Calculated properties

[B3LYP-D4/C-PCM] fourth transition state in the aqueous cleavage of the Ge-N bond of GeF3-NH2 (a cluster model of the oxidised surface of a nitride of Ge) by HCl, 3 further explicit waters, etchant at 1 mol/L, its parts already together, associative path; at this point: Ge-N breaks and 3 H transfers: Ge–N_LG distance (LG: leaving group) = 2.846 angstrom, abs(ν_imag) = 167 1/cm